First-principles data

1. Pb2SnS2Te (space group P-3m1), under an applied pressure of 6 GPa: LDA cell volume per atom 24.3 Å^3/atom
2. CrB-type YCo: MS-PBEl cell volume per atom 20.2 Å^3/atom
3. OsPSb (space group Pmn21): PET-OMat-S+D3(BJ) (machine-learned potential) cell volume per atom 17.8 Å^3/atom
4. CuAgGa2Br8 (space group C2): r2SCANh cell volume per atom 31.9 Å^3/atom